{"compound": "a-InGaZnO4 (cooling rate 3 K/ps)", "system": "Zn atom (bonded to 4 O at 1.90 to 2.07 Å), defect-free, quenched sample 4", "method": "HSE06 on r2SCAN geometries", "remark": "such values missed their lab check; a learned potential made the glass", "nuclear quadrupole coupling constant C_Q of ⁶⁷Zn [MHz]": -22.9}